Relaxed structures from a DFT study of these cases:
- MoCl5 adsorbed on a full inhibitor layer of butanethiol (bound by BuSH → C4H9S* + ½ H2; 6.1 per nm²) on bare W(110)
- the reaction [C4H9S]* + MoCl5 → Cl* + [C4H9S]MoCl4 at a full inhibitor layer of butanethiol (bound by BuSH → C4H9S* + ½ H2; 6.1 per nm²) on bare W(110)
- the reaction MoCl5 → MoCl4* + Cl* at a full inhibitor layer of butanethiol (bound by BuSH → C4H9S* + ½ H2; 6.1 per nm²) on bare W(110)
- MoCl5 adsorbed on a full inhibitor layer of butanethiol (bound by BuSH → C4H9S* + ½ H2; 6.1 per nm²), less one molecule per cell, on bare W(110)
- the reaction MoCl5 → MoCl5* (between the inhibitors) at a full inhibitor layer of butanethiol (bound by BuSH → C4H9S* + ½ H2; 6.1 per nm²), less one molecule per cell, on bare W(110)
- the reaction [C4H9S]* + MoCl5 → Cl* + [C4H9S]MoCl4 at a full inhibitor layer of butanethiol (bound by BuSH → C4H9S* + ½ H2; 6.1 per nm²), less one molecule per cell, on bare W(110)

They can include metastable forms and reference structures, such as a clean host or a free molecule. Learned potentials proposed many of the starting structures, and made any amorphous part.

A slab (C36Cl5H81MoS9W84, net moment 1.7 μB), relaxed in r2SCAN+rVV10 with the first 42 atoms held:
216
Lattice="12.9382 0 0 -5.9863 11.47 0 0 0 32.5" pbc="T T F"
W 3.862 0.273 6
W 11.586 0.819 6
W 6.373 1.365 6
W 1.159 1.912 6
W 8.883 2.458 6
W 3.669 3.004 6
W -1.545 3.55 6
W 6.179 4.096 6
W 0.965 4.643 6
W 8.69 5.189 6
W 3.476 5.735 6
W -1.738 6.281 6
W 5.986 6.827 6
W 0.772 7.374 6
W 8.497 7.92 6
W 3.283 8.466 6
W -1.931 9.012 6
W 5.793 9.558 6
W 0.579 10.104 6
W -4.635 10.651 6
W 3.09 11.197 6
W 0 0 8.235
W 7.724 0.546 8.235
W 2.51 1.092 8.235
W 10.235 1.639 8.235
W 5.021 2.185 8.235
W -0.193 2.731 8.235
W 7.531 3.277 8.235
W 2.317 3.823 8.235
W 10.042 4.37 8.235
W 4.828 4.916 8.235
W -0.386 5.462 8.235
W 7.338 6.008 8.235
W 2.124 6.554 8.235
W -3.09 7.101 8.235
W 4.635 7.647 8.235
W -0.579 8.193 8.235
W 7.145 8.739 8.235
W 1.931 9.285 8.235
W -3.283 9.832 8.235
W 4.441 10.378 8.235
W -0.772 10.924 8.235
W 3.857 0.275 10.445
W 8.878 2.467 10.448
W 3.683 2.996 10.443
W -4.623 10.652 10.444
W 11.588 0.819 10.483
W 6.383 1.352 10.451
W 1.162 1.915 10.501
W -1.543 3.556 10.504
W 6.17 4.102 10.455
W 0.969 4.638 10.491
W 8.691 5.185 10.456
W 3.469 5.737 10.507
W -1.75 6.288 10.452
W 5.988 6.831 10.476
W 0.752 7.36 10.484
W 8.488 7.92 10.452
W 3.276 8.448 10.469
W -1.924 9.01 10.45
W 5.791 9.562 10.497
W 0.578 10.097 10.464
W 3.104 11.205 10.493
W 7.711 0.546 12.62
W 2.52 1.095 12.623
W 5.022 2.162 12.632
W -0.201 2.712 12.627
W 7.521 3.266 12.625
W 10.035 4.368 12.629
W 4.854 4.897 12.622
W -3.1 7.097 12.622
W -0.592 8.204 12.638
W 7.162 8.743 12.609
W -3.276 9.82 12.627
W 4.394 10.293 12.637
W -0.79 10.924 12.639
W 7.339 5.994 12.655
W 2.114 6.605 12.674
W 1.891 9.288 12.663
W 10.192 1.643 12.768
W 2.36 3.774 12.755
W -0.435 5.481 12.78
W 4.641 7.612 12.804
W -5.953 11.432 12.762
S 11.253 0.248 14.427
S 9.047 3.06 14.508
S 4.224 3.433 14.527
S 0.681 4.136 14.452
S -1.563 6.892 14.511
S 6.571 7.361 14.518
S 0.785 10.615 14.475
S -4.142 11.096 14.506
S 3.324 6.816 14.746
H 2.512 8.931 15.652
H 3.661 0.536 15.777
H 6.873 1.182 15.76
H 6.146 4.049 15.805
H 9.049 5.06 15.833
H 8.415 8.153 15.834
H -1.455 8.87 15.863
C 7.238 0.172 15.971
H 8.331 0.185 15.983
C 2.592 0.473 15.999
H 2.183 1.487 16.009
C 5.08 4.12 16.041
C 9.498 4.078 16.014
H 10.586 4.186 15.993
C -1.068 7.861 16.034
H 0.025 7.903 16.02
C 3.226 8.179 15.992
C 7.337 8.152 16.018
H 4.22 8.635 15.983
H 6.987 9.188 16.017
C 11.649 0.84 16.143
H -0.204 0.946 16.136
H 4.794 5.173 16.086
H 11.203 1.835 16.182
C 1.055 4.684 16.201
H 2.143 4.753 16.224
H 0.646 5.694 16.247
H 5.061 2.332 17.235
H 0.899 2.778 17.187
H 7.904 3.322 17.238
H -0.58 3.722 17.223
H 7.322 6.38 17.236
H -2.717 7.176 17.225
H -3.25 10.174 17.21
H 5.619 10.428 17.187
H -0.431 11.074 17.182
C 0.665 11.055 17.24
H 4.097 11.295 17.217
H 3.59 3.275 17.34
C 4.682 3.36 17.288
C 8.995 3.421 17.284
C 0.511 3.797 17.296
C -1.623 7.223 17.291
H 5.847 7.321 17.325
C 6.94 7.408 17.277
H 0.946 9.999 17.322
C -3.697 11.174 17.269
C 5.182 11.429 17.271
H 9.384 2.398 17.357
H -1.281 6.185 17.367
H 1.824 7.382 17.428
C 2.894 7.615 17.362
H -4.778 11.013 17.358
H 3.414 6.66 17.508
H 2.828 9.539 18.336
H 3.879 0.569 18.437
H 6.799 1.381 18.42
H 4.369 8.725 18.447
C 7.12 0.335 18.485
C 2.795 0.433 18.512
H 8.216 0.365 18.492
H 2.374 1.444 18.529
H 6.271 4.183 18.489
C 9.394 4.206 18.532
H 10.482 4.341 18.536
H 8.972 5.217 18.474
C -1.212 7.986 18.55
C 7.446 8.105 18.537
H 8.538 8.181 18.497
C 3.287 8.557 18.493
H -1.554 9.024 18.47
H 7.08 9.139 18.543
C 11.557 0.595 18.606
H -0.293 0.717 18.635
H 11.151 1.613 18.64
C 5.186 4.041 18.559
H 4.76 5.05 18.618
H -0.118 8.035 18.597
C 0.897 4.343 18.674
H 1.99 4.413 18.743
H 0.529 5.371 18.776
H 5.26 2.256 19.797
H 0.74 2.465 19.751
C 4.834 3.263 19.818
H -0.729 3.444 19.797
C 0.364 3.489 19.815
C 8.959 3.532 19.826
H 7.369 6.369 19.845
H -2.841 7.308 19.821
C -1.749 7.352 19.826
C 7.007 7.401 19.812
H -3.097 10.184 19.842
C -3.536 11.185 19.81
H -0.461 11.154 19.812
C 0.631 11.18 19.78
H 4.017 11.185 19.841
C 5.104 11.29 19.828
H 9.396 2.534 19.917
H 3.752 3.162 19.934
H 7.873 3.419 19.873
H -1.376 6.332 19.946
H 5.918 7.364 19.889
H 1.818 7.893 19.944
C 2.901 8.004 19.852
H 0.989 10.153 19.888
H 5.53 10.284 19.856
H -4.617 11.072 19.925
H 3.337 7.013 20.005
H 2.816 0.271 20.675
H 6.959 0.269 20.653
H 11.387 0.328 20.747
H 5.193 3.766 20.716
H 9.27 4.11 20.696
H -1.438 7.914 20.707
H 7.379 7.91 20.703
H 3.235 8.636 20.676
H 0.672 3.889 20.779
Cl 0.81 6.268 22.123
Cl 4.832 6.056 22.33
Cl 2.664 3.658 22.709
Mo 2.759 5.969 23.273
Cl 2.851 8.294 23.613
Cl 2.629 5.529 25.452

A slab (C36Cl5H81MoS9W84, net moment 1.8 μB), relaxed in r2SCAN+rVV10 with the first 42 atoms held:
216
Lattice="12.9382 0 0 -5.9863 11.47 0 0 0 32.5" pbc="T T F"
W 3.862 0.273 6
W 11.586 0.819 6
W 6.373 1.365 6
W 1.159 1.912 6
W 8.883 2.458 6
W 3.669 3.004 6
W -1.545 3.55 6
W 6.179 4.096 6
W 0.965 4.643 6
W 8.69 5.189 6
W 3.476 5.735 6
W -1.738 6.281 6
W 5.986 6.827 6
W 0.772 7.374 6
W 8.497 7.92 6
W 3.283 8.466 6
W -1.931 9.012 6
W 5.793 9.558 6
W 0.579 10.104 6
W -4.635 10.651 6
W 3.09 11.197 6
W 0 0 8.235
W 7.724 0.546 8.235
W 2.51 1.092 8.235
W 10.235 1.639 8.235
W 5.021 2.185 8.235
W -0.193 2.731 8.235
W 7.531 3.277 8.235
W 2.317 3.823 8.235
W 10.042 4.37 8.235
W 4.828 4.916 8.235
W -0.386 5.462 8.235
W 7.338 6.008 8.235
W 2.124 6.554 8.235
W -3.09 7.101 8.235
W 4.635 7.647 8.235
W -0.579 8.193 8.235
W 7.145 8.739 8.235
W 1.931 9.285 8.235
W -3.283 9.832 8.235
W 4.441 10.378 8.235
W -0.772 10.924 8.235
W 3.857 0.276 10.445
W 8.877 2.467 10.447
W 3.685 2.998 10.444
W -1.925 9.009 10.449
W -4.625 10.653 10.448
W 11.587 0.816 10.484
W 6.383 1.352 10.45
W 1.163 1.912 10.5
W -1.543 3.557 10.497
W 6.169 4.103 10.455
W 0.969 4.636 10.489
W 8.691 5.186 10.455
W 3.471 5.739 10.509
W -1.749 6.289 10.453
W 5.989 6.833 10.479
W 0.753 7.358 10.484
W 8.488 7.92 10.454
W 3.276 8.447 10.467
W 5.791 9.563 10.502
W 0.577 10.098 10.462
W 3.102 11.202 10.493
W 7.707 0.545 12.62
W 2.523 1.097 12.625
W 5.023 2.164 12.635
W -0.205 2.701 12.617
W 7.519 3.268 12.623
W 10.037 4.366 12.621
W 4.853 4.899 12.619
W -3.098 7.097 12.622
W -0.591 8.203 12.635
W 7.164 8.751 12.612
W -3.274 9.82 12.627
W 4.386 10.3 12.648
W -0.792 10.926 12.634
W 7.338 5.997 12.658
W 2.117 6.604 12.676
W 1.888 9.287 12.662
W 10.193 1.637 12.753
W 2.356 3.778 12.756
W -0.428 5.474 12.782
W 4.636 7.625 12.823
W -5.948 11.441 12.788
S 11.238 0.235 14.433
S 0.659 4.091 14.449
S 9.056 3.078 14.502
S 4.215 3.438 14.526
S -1.545 6.885 14.498
S 6.558 7.37 14.509
S 0.779 10.583 14.462
S -4.127 11.092 14.509
S 3.305 6.826 14.762
H 3.572 0.807 15.715
H 7.343 1.151 15.665
H 6.134 4.179 15.744
H 2.31 8.834 15.697
H 9.128 5.118 15.767
H 8.354 8.218 15.848
C 7.334 0.095 15.949
H -1.359 8.827 15.885
C 2.572 0.476 16.01
H 11.455 1.977 16.003
C 9.518 4.121 15.99
C 5.074 4.167 16.016
H 10.61 4.17 15.987
C -1.018 7.8 16.039
H 0.076 7.793 16.03
C 3.088 8.149 16.04
C 7.278 8.15 16.037
C 11.138 0.941 16.142
H 4.712 5.195 16.079
H 4.036 8.693 16.067
H 6.865 9.161 16.067
H 2.373 11.218 16.108
H 1.943 1.358 16.152
C 1.038 4.637 16.189
H 2.127 4.703 16.204
H 0.633 5.647 16.215
H 10.064 0.93 16.334
H 5.469 0.255 17.007
H 0.038 0.439 17.134
H -2.624 10.273 17.102
H 5.273 2.403 17.228
H 0.861 2.764 17.247
H 7.865 3.563 17.238
H 7.363 6.336 17.182
H -2.703 7.216 17.228
H 5.766 10.65 17.224
C -3.406 11.032 17.221
C 0.479 11.295 17.159
C 11.904 0.263 17.251
C 4.782 3.381 17.276
C 8.96 3.539 17.273
H -0.589 3.758 17.295
C 0.506 3.797 17.326
H -1.356 6.099 17.313
H 1.83 6.915 17.255
C -1.608 7.165 17.281
C 6.941 7.345 17.276
H 0.329 10.216 17.27
H -4.352 10.485 17.29
H 9.238 2.485 17.362
H 3.705 3.182 17.353
H 5.855 7.218 17.353
C 2.738 7.51 17.375
H 3.523 6.805 17.674
H 4.175 9.845 18.099
H 1.758 9.24 18.176
C 7.108 0.387 18.426
H 7.133 1.481 18.366
H 6.294 4.417 18.413
H 8.543 8.194 18.437
H 8.156 0.065 18.457
C 2.798 0.344 18.515
H 3.741 0.897 18.456
C 5.238 4.144 18.517
C 9.463 4.283 18.507
H 10.559 4.291 18.495
H 9.161 5.334 18.452
C 7.465 8.016 18.543
C 2.514 8.52 18.495
H -1.32 8.916 18.49
C 11.416 0.824 18.592
H 2.016 1.11 18.593
H 11.557 1.91 18.589
H 4.694 5.093 18.57
C -1.113 7.843 18.556
H -0.023 7.752 18.607
H 7.006 9.008 18.63
H 10.335 0.659 18.661
C 0.972 4.407 18.654
H 2.066 4.468 18.652
H 0.621 5.443 18.721
C 3.772 9.251 18.921
H 4.54 8.546 19.25
H 2.092 7.994 19.355
H 5.368 0.253 19.717
H -2.379 10.219 19.75
C 0.426 11.41 19.7
C 12.097 0.22 19.808
H 0.236 0.383 19.777
H 5.596 2.43 19.794
C 5.03 3.362 19.804
C 8.979 3.663 19.811
H 7.672 6.234 19.765
C 7.185 7.212 19.804
C -1.728 7.269 19.823
H -2.817 7.366 19.819
H 3.577 9.917 19.763
H 0.45 10.323 19.8
H -4.131 10.363 19.827
C -3.203 10.934 19.757
H 0.862 2.608 19.867
H 9.317 2.628 19.901
H 3.974 3.114 19.947
C 0.509 3.642 19.884
H 7.889 3.662 19.873
H -1.484 6.21 19.935
H 6.115 7.046 19.946
H 5.93 10.616 19.883
H -0.582 3.62 19.957
H 6.898 0.355 20.584
H 2.877 0.061 20.666
H 11.723 0.671 20.728
H 5.346 3.94 20.672
H 9.358 4.214 20.673
H 7.543 7.73 20.694
H -1.341 7.772 20.71
H 0.886 4.121 20.788
Cl 3.481 6.105 20.797
Cl 1.796 9.457 22.181
Cl 0.713 6.394 22.448
Cl 4.933 8.57 22.376
Mo 2.833 7.469 22.52
Cl 3.214 6.799 24.615

A slab (C36Cl5H81MoS9W84, net moment 0.7 μB), relaxed in r2SCAN+rVV10 with the first 42 atoms held:
216
Lattice="12.9382 0 0 -5.9863 11.47 0 0 0 32.5" pbc="T T F"
W 3.862 0.273 6
W 11.586 0.819 6
W 6.373 1.365 6
W 1.159 1.912 6
W 8.883 2.458 6
W 3.669 3.004 6
W -1.545 3.55 6
W 6.179 4.096 6
W 0.965 4.643 6
W 8.69 5.189 6
W 3.476 5.735 6
W -1.738 6.281 6
W 5.986 6.827 6
W 0.772 7.374 6
W 8.497 7.92 6
W 3.283 8.466 6
W -1.931 9.012 6
W 5.793 9.558 6
W 0.579 10.104 6
W -4.635 10.651 6
W 3.09 11.197 6
W 0 0 8.235
W 7.724 0.546 8.235
W 2.51 1.092 8.235
W 10.235 1.639 8.235
W 5.021 2.185 8.235
W -0.193 2.731 8.235
W 7.531 3.277 8.235
W 2.317 3.823 8.235
W 10.042 4.37 8.235
W 4.828 4.916 8.235
W -0.386 5.462 8.235
W 7.338 6.008 8.235
W 2.124 6.554 8.235
W -3.09 7.101 8.235
W 4.635 7.647 8.235
W -0.579 8.193 8.235
W 7.145 8.739 8.235
W 1.931 9.285 8.235
W -3.283 9.832 8.235
W 4.441 10.378 8.235
W -0.772 10.924 8.235
W 6.374 1.338 10.425
W 3.7 2.993 10.429
W 0.977 4.64 10.444
W 5.782 9.576 10.433
W -4.648 10.66 10.449
W 3.853 0.252 10.477
W 11.565 0.83 10.494
W 1.147 1.911 10.463
W 8.88 2.462 10.484
W -1.548 3.56 10.512
W 6.18 4.114 10.471
W 8.69 5.189 10.501
W 3.481 5.729 10.516
W -1.752 6.28 10.451
W 5.988 6.815 10.476
W 0.786 7.348 10.462
W 8.489 7.93 10.46
W 3.282 8.464 10.488
W -1.929 9.021 10.454
W 0.589 10.114 10.482
W 3.086 11.2 10.51
W 7.424 3.207 12.545
W 2.284 3.743 12.544
W 2.508 1.112 12.63
W 4.964 2.171 12.586
W -3.062 7.128 12.603
W 4.668 7.673 12.589
W -0.536 8.22 12.564
W 7.179 8.759 12.616
W 6.969 11.42 12.6
W 7.728 0.536 12.71
W -0.203 2.796 12.696
W -0.443 5.537 12.732
W 1.965 9.247 12.697
W -3.265 9.822 12.734
W -0.754 10.913 12.712
W 10.256 1.655 12.773
W 9.989 4.37 12.776
W 4.794 4.877 12.817
W 7.345 6.049 12.774
W 2.123 6.48 12.769
W 4.483 10.309 12.786
S 1.037 4.534 14.407
S 8.141 4.472 14.397
S -1.625 9.34 14.439
S -2.041 5.971 14.495
S 3.923 6.455 14.494
S -4.436 11.258 14.493
S 11.866 1.659 14.613
S 4.273 3.13 14.673
S 6.996 7.636 14.714
Cl 6.261 0.206 14.881
Cl 8.837 1.624 14.873
Mo 2.615 10.731 14.897
Cl 1.616 8.562 15.106
Cl 4.881 10.123 15.226
H 10.61 3.33 15.831
H -4.5 9.187 15.801
H 1.003 1.643 15.866
H 6.301 2.558 15.871
H -3.819 7.569 15.948
C 1.731 0.849 16.029
H 2.724 1.288 15.995
H 2.754 4.544 15.953
C 8.198 8.15 16.029
C 11.445 2.686 16.103
C 1.743 4.903 16.128
H -0.227 6.187 16.068
H -1.344 7.53 16.1
H -2.067 10.966 16.106
C 5.368 3.026 16.175
C 7.957 4.904 16.186
H 6.931 5.262 16.225
H 1.742 5.99 16.172
C -1.276 6.448 16.155
H 5.447 6.747 16.247
C -1.794 9.919 16.219
H -0.619 3.31 16.254
H 8.603 5.774 16.251
C 4.384 6.529 16.328
H 5.562 4.047 16.492
H -2.672 9.358 16.534
H 4.247 5.504 16.669
H 4.485 1.243 16.994
H 3.878 8.533 16.951
H 0.172 10.389 16.998
H 10.205 1.268 17.144
H 7.713 3.006 17.224
H -0.28 8.734 17.236
C -0.675 9.751 17.225
H -5.487 11.002 17.202
C 1.462 0.049 17.288
H 11.9 0.94 17.253
C 11.172 1.757 17.275
C 4.667 2.277 17.296
H 1.24 3.189 17.319
H 9.32 3.668 17.286
C 8.268 3.939 17.308
H 2.628 7.375 17.288
C 3.712 7.506 17.27
C 1.194 4.276 17.386
C -1.898 5.922 17.427
H -2.961 6.157 17.448
C 7.499 8.03 17.376
H 6.65 8.724 17.382
H -3.764 10.748 17.382
Cl 2.477 10.977 17.397
H 3.684 2.734 17.454
H -1.822 4.837 17.477
H 7.067 7.032 17.481
H 0.154 4.545 17.557
H 3.063 4.451 18.447
C 1.489 0.907 18.55
H 2.389 1.526 18.541
H 0.645 1.593 18.529
H 6.296 1.59 18.516
H -4.169 9.307 18.55
C 5.468 2.304 18.597
C 7.925 4.637 18.631
C 2.02 4.754 18.584
H 6.877 4.957 18.587
H 2.027 5.846 18.592
H -0.157 6.403 18.615
H -3.679 7.64 18.551
H -1.394 7.627 18.628
C 8.383 8.291 18.59
C -1.206 10.118 18.611
H -1.596 11.138 18.569
C 11.206 2.402 18.658
H 10.483 3.216 18.708
H 5.92 3.29 18.686
H 8.496 5.565 18.706
C -1.242 6.549 18.66
C 4.261 7.327 18.69
H 5.305 7.634 18.708
H -0.759 2.865 18.848
H -2.065 9.487 18.865
H 4.254 6.267 18.97
H 3.445 9.194 19.425
H 0.7 10.66 19.487
H 9.885 0.973 19.596
H 11.587 0.557 19.728
C 10.882 1.391 19.749
C 3.476 8.141 19.71
C -0.151 10.014 19.703
C 1.449 0.11 19.846
H 7.841 2.771 19.756
H 2.439 7.797 19.774
H 0.233 8.993 19.776
H 4.197 1.082 19.905
C 4.678 2.059 19.878
C 8.158 3.805 19.89
C 1.513 4.256 19.931
C 7.664 8.091 19.918
H -5.404 10.917 19.879
H 3.899 2.814 20.007
H 1.516 3.167 19.991
H -1.673 4.929 20.048
C -1.784 6.012 19.979
H 7.303 7.066 20.029
H 6.797 8.751 20.002
H -3.644 10.963 19.967
H 0.493 4.596 20.117
H -2.845 6.241 20.097
H 9.21 3.789 20.172
H 1.387 0.776 20.71
H 10.923 1.84 20.744
H 5.34 2.118 20.745
H 7.603 4.222 20.734
H 2.14 4.637 20.74
H 3.915 8.058 20.707
H -0.564 10.288 20.677
H -1.255 6.458 20.825
H 8.326 8.308 20.76

A slab (C36H81S9W84), relaxed in r2SCAN+rVV10 with the first 42 atoms held:
210
Lattice="12.9382 0 0 -5.9863 11.47 0 0 0 27.5" pbc="T T F"
W 3.862 0.273 6
W 11.586 0.819 6
W 6.373 1.365 6
W 1.159 1.912 6
W 8.883 2.458 6
W 3.669 3.004 6
W -1.545 3.55 6
W 6.179 4.096 6
W 0.965 4.643 6
W 8.69 5.189 6
W 3.476 5.735 6
W -1.738 6.281 6
W 5.986 6.827 6
W 0.772 7.374 6
W 8.497 7.92 6
W 3.283 8.466 6
W -1.931 9.012 6
W 5.793 9.558 6
W 0.579 10.104 6
W -4.635 10.651 6
W 3.09 11.197 6
W 0 0 8.235
W 7.724 0.546 8.235
W 2.51 1.092 8.235
W 10.235 1.639 8.235
W 5.021 2.185 8.235
W -0.193 2.731 8.235
W 7.531 3.277 8.235
W 2.317 3.823 8.235
W 10.042 4.37 8.235
W 4.828 4.916 8.235
W -0.386 5.462 8.235
W 7.338 6.008 8.235
W 2.124 6.554 8.235
W -3.09 7.101 8.235
W 4.635 7.647 8.235
W -0.579 8.193 8.235
W 7.145 8.739 8.235
W 1.931 9.285 8.235
W -3.283 9.832 8.235
W 4.441 10.378 8.235
W -0.772 10.924 8.235
W 6.389 1.358 10.445
W 3.703 3.013 10.447
W 3.864 0.281 10.454
W 11.578 0.821 10.473
W 1.158 1.897 10.466
W 8.884 2.479 10.461
W -1.529 3.562 10.458
W 6.189 4.111 10.509
W 0.976 4.64 10.461
W 8.686 5.189 10.479
W 3.482 5.73 10.493
W -1.738 6.294 10.477
W 5.977 6.814 10.504
W 0.742 7.349 10.486
W 8.484 7.904 10.477
W 3.27 8.46 10.477
W -1.916 9.016 10.471
W 5.795 9.576 10.474
W 0.577 10.085 10.464
W -4.631 10.647 10.455
W 3.092 11.207 10.451
W 7.728 0.541 12.595
W 2.511 1.116 12.61
W -0.241 2.708 12.618
W 7.5 3.2 12.645
W 2.258 3.786 12.596
W 10.052 4.353 12.615
W -3.061 7.175 12.616
W 1.95 9.313 12.581
W -3.308 9.819 12.606
W -0.73 10.971 12.648
W 10.229 1.648 12.654
W 4.984 2.167 12.674
W 2.108 6.582 12.652
W 4.643 7.698 12.67
W 7.157 8.745 12.67
W 4.398 10.313 12.668
W 6.945 11.457 12.741
W 4.785 4.892 12.836
W -0.381 5.49 12.822
W 7.342 6.026 12.837
W -0.569 8.249 12.811
S 11.166 0.238 14.443
S 0.725 3.983 14.443
S 8.492 4.512 14.392
S 3.693 6.422 14.463
S -4.195 11.106 14.474
S -1.513 6.726 14.551
S 6.808 7.571 14.747
S 4.481 3.187 14.761
S -0.728 9.872 14.787
H 1.217 11.191 15.432
H 3.539 0.792 15.652
H 6.741 3.058 15.685
H 1.501 9.465 15.711
C 0.767 10.271 15.822
C 2.505 0.575 15.926
H 1.945 1.512 15.958
H 8.925 7.43 15.951
H 0.162 7.568 16.045
H -4.675 9.05 15.985
H 6.497 10.521 15.983
H 5.725 1.691 16.107
C 5.757 2.785 16.063
H 2.318 3.591 16.133
C 8.008 7.997 16.1
C 5.871 11.402 16.134
C 1.372 4.138 16.18
C 8.622 4.686 16.217
C -0.67 6.88 16.208
H 12.505 0.796 16.313
H 1.61 5.199 16.265
H 9.168 5.62 16.346
C 4.051 6.315 16.267
H 5.124 6.504 16.32
H 10.299 3.354 16.397
H -0.275 5.882 16.369
H 3.865 5.266 16.491
H 7.607 4.819 16.596
H 8.763 2.63 16.832
C 9.349 3.553 16.907
H 3.422 8.262 16.953
H 2.2 7.015 17.129
H 4.31 10.281 17.072
C 3.276 7.208 17.212
H -1.92 8.303 17.238
H -2.926 10.392 17.168
C -3.577 11.271 17.224
H 10.16 0.548 17.314
H 0.359 2.58 17.274
C 0.519 3.662 17.336
H -0.478 4.118 17.32
C 0.309 10.438 17.262
H -0.47 11.21 17.303
C 4.89 11.191 17.26
C 5.42 3.389 17.413
H 5.651 4.46 17.421
H -2.426 6.632 17.401
H 6.937 6.697 17.447
C -1.548 7.281 17.37
C 7.308 7.729 17.424
H -4.598 10.904 17.372
H 6.412 8.361 17.474
H 4.336 3.315 17.579
H -0.176 9.514 17.592
H 7.825 0.295 17.986
H 2.247 10.071 18.108
C 1.426 10.782 18.238
H 3.803 1.076 18.257
C 2.796 0.674 18.413
H 2.126 1.538 18.436
H 7.213 2.767 18.423
C 9.585 3.924 18.375
H 10.365 4.693 18.43
H 6.422 10.286 18.467
H 5.883 1.651 18.571
C 6.133 2.715 18.576
H 2.244 3.586 18.622
C 1.237 4.017 18.641
C 3.753 6.929 18.645
H 8.998 7.241 18.635
H 0.157 7.724 18.597
H -4.304 8.947 18.614
C 5.661 11.066 18.577
H 12.205 0.525 18.749
H 1.387 5.101 18.668
C -0.763 7.137 18.673
C 8.174 7.955 18.655
H 8.679 4.393 18.781
H 3.874 5.847 18.773
H -0.444 6.094 18.766
H 4.754 7.354 18.767
H 10.876 2.26 18.865
H 9.173 1.984 19.225
C 9.967 2.734 19.237
H 2.591 8.509 19.59
C 2.832 7.455 19.738
H 4.285 9.792 19.653
C 0.949 10.761 19.685
C -3.259 11.418 19.749
H 1.887 6.908 19.757
H -2.566 10.574 19.769
C 4.788 10.752 19.78
H 0.098 11.43 19.835
H 10.004 0.042 19.92
H 0.376 2.478 19.908
C 5.769 3.328 19.92
C 0.504 3.564 19.894
C -1.52 7.535 19.932
H -1.901 8.555 19.857
H -4.264 11.028 19.933
H -0.491 4.012 19.952
H 6.036 4.388 19.952
H 6.969 6.794 20.036
C 7.406 7.793 19.96
H 6.588 8.514 20.034
H 0.623 9.759 19.971
H 4.691 3.258 20.098
H -2.372 6.877 20.113
H 10.141 3.021 20.277
H 1.736 11.065 20.378
H 2.986 0.61 20.578
H 6.279 2.829 20.746
H 3.293 7.355 20.723
H 5.376 10.7 20.699
H 1.052 3.848 20.795
H -0.87 7.483 20.808
H 8.058 7.939 20.825
